Computed values

non-crystalline SiBCN with 8 atom % H (represented by Si₂₈B₂₄N₅₄C₈H₁₀), reaction Si-N + H2 → Si-H + H-N of one molecule with one Si-N bond, at one 1.86 Å bond picked for a low transition state, with the attacked Si bonded to 3 N and 1 C, and the leaving N to 3 Si at angles of 107° and 119° to the bond, in the product; r2SCAN+rVV10 (remark: the glass is a bond-switching model); distance between the attacked Si and the leaving N 2.67 Å; r(Si_attacked–H_mol) for the molecule's attacking atom 1.47 Å; H–H separation between the attacking and transferring atoms of the molecule 2.71 Å; N···H distance (leaving atom to transferred atom) 1.02 Å
non-crystalline SiOCN with 11 atom % H (represented by Si₄₀O₄₀N₁₈C₁₀H₁₄), reaction Si-N + NH3 → Si-NH2 + H-N of one molecule with one Si-N bond, at one 1.75 Å bond picked for a low transition state and for a low product, with the attacked Si bonded to 2 O and 2 N, and the leaving N to 3 Si at angles of 125° and 126° to the bond, in the product; r2SCAN+rVV10 (remark: the glass is a bond-switching model); distance between the attacked Si and the leaving N 3.30 Å; Si–N_mol distance at the attacked Si 1.67 Å; distance of the transferred hydrogen atom from the molecule's nitrogen atom 3.15 Å; N···H distance (leaving atom to transferred atom) 1.01 Å
Hf₂Si₂O₅N₂ in the amorphous state, reaction Si-N + H2O → Si-OH + H-N of one molecule with one Si-N bond, at one 1.69 Å bond picked for a low transition state, with the attacked Si bonded to 3 O and 1 N, and the leaving N to 1 Si and 3 Hf at angles of 95°, 97° and 138° to the bond, with the molecule beside it, before it reacts; r2SCAN+rVV10 (remark: a learned potential made the glass; other bonds change too); distance between the attacked Si and the leaving N 1.68 Å; Si–O_mol distance at the attacked Si 2.94 Å; distance of the transferred hydrogen atom from the molecule's oxygen atom 0.97 Å; N···H distance (leaving atom to transferred atom) 3.80 Å
amorphous silicon nitride with excess silicon and 13 at.% incorporated H (SiN:H, simulated as Si₅₂N₅₆H₁₆), reaction Si-N + H2O → Si-OH + H-N of one molecule with one Si-N bond, at one 1.75 Å bond picked for a low transition state, with the attacked Si bonded to 3 N and 1 Si, and the leaving N to 1 H and 2 Si at angles of 109° and 123° to the bond, with the molecule beside it, before it reacts; r2SCAN+rVV10 (remark: the glass is a bond-switching model); distance between the attacked Si and the leaving N 1.75 Å; Si–O_mol distance at the attacked Si 3.41 Å; distance of the transferred hydrogen atom from the molecule's oxygen atom 0.97 Å; N···H distance (leaving atom to transferred atom) 3.92 Å
hydrogenated amorphous silicon nitride (SiN:H) with 20% H (modelled as Si44N62H26), reaction Si-N + NH3 → Si-NH2 + H-N of one molecule with one Si-N bond, at one 1.71 Å bond picked as typical, with the attacked Si bonded to 4 N, and the leaving N to 3 Si at angles of 111° and 131° to the bond, with the molecule beside it, before it reacts; r2SCAN+rVV10 (remark: the glass is a bond-switching model); distance between the attacked Si and the leaving N 1.70 Å; Si–N_mol distance at the attacked Si 4.90 Å; distance of the transferred hydrogen atom from the molecule's nitrogen atom 1.01 Å; N···H distance (leaving atom to transferred atom) 6.07 Å
hydrogenated amorphous silicon carbonitride (SiCN:H) with 39% H (modelled as Si36N22C28H54), reaction Si-N + H2 → Si-H + H-N of one molecule with one Si-N bond, at one 1.77 Å bond picked as typical, with the attacked Si bonded to 1 N and 3 C, and the leaving N to 3 Si at angles of 113° and 119° to the bond, with the molecule beside it, before it reacts; r2SCAN+rVV10 (remark: the glass is a bond-switching model); distance between the attacked Si and the leaving N 1.77 Å; r(Si_attacked–H_mol) for the molecule's attacking atom 6.04 Å; H–H separation between the attacking and transferring atoms of the molecule 0.75 Å; N···H distance (leaving atom to transferred atom) 5.49 Å
Si₃N₄ in the amorphous state, reaction Si-N + NH3 → Si-NH2 + H-N of one molecule with one Si-N bond, product of attack at the Si of one SiN4 unit, on a typical 1.74 Å bond whose leaving N was shared by 3 Si at 118° and 124° to it; r2SCAN+rVV10 (remark: a learned potential made the glass; other bonds change too; the attacked bond doesn't fully break); distance between the attacked Si and the leaving N 1.84 Å; Si–N_mol distance at the attacked Si 1.98 Å; distance of the transferred hydrogen atom from the molecule's nitrogen atom 3.43 Å; N···H distance (leaving atom to transferred atom) 1.05 Å
Si₂N₂O in the amorphous state, reaction Si-N + H2O → Si-OH + H-N of one molecule with one Si-N bond, one typical site with d(Si–N) = 1.75 Å, CN(attacked Si) = 4 N, CN(leaving N) = 3 Si, ∠Si–N–Si = 109° and 121° to this bond, evaluated in the reactant complex; r2SCAN+rVV10 (remark: a learned potential made the glass); distance between the attacked Si and the leaving N 1.75 Å; Si–O_mol distance at the attacked Si 3.92 Å; distance of the transferred hydrogen atom from the molecule's oxygen atom 0.97 Å; N···H distance (leaving atom to transferred atom) 3.14 Å
Si₄O₅N₂ in the amorphous state, reaction Si-N + HF → Si-F + H-N of one molecule with one Si-N bond, at one 1.73 Å bond picked as typical, with the attacked Si bonded to 2 O and 2 N, and the leaving N to 3 Si at angles of 107° and 129° to the bond, in the product; r2SCAN+rVV10 (remark: a learned potential made the glass; the attacked bond doesn't fully break); distance between the attacked Si and the leaving N 1.90 Å; Si–F_mol distance at the attacked Si 1.69 Å; distance of the transferred hydrogen atom from the molecule's fluorine atom 2.04 Å; N···H distance (leaving atom to transferred atom) 1.05 Å
amorphous Si₄₆N₃₂C₂₆H₂₈ (SiCN:H, [H] = 21 at.%), reaction Si-N + H2O → Si-OH + H-N of one molecule with one Si-N bond, at one 1.81 Å bond picked as typical, with the attacked Si bonded to 3 N and 1 C, and the leaving N to 3 Si at angles of 113° and 121° to the bond, at the transition state; r2SCAN+rVV10 (remark: the glass is a bond-switching model; other bonds change too; the highest of 2 saddles); distance between the attacked Si and the leaving N 2.06 Å; Si–O_mol distance at the attacked Si 2.35 Å; distance of the transferred hydrogen atom from the molecule's oxygen atom 1.86 Å; N···H distance (leaving atom to transferred atom) 1.04 Å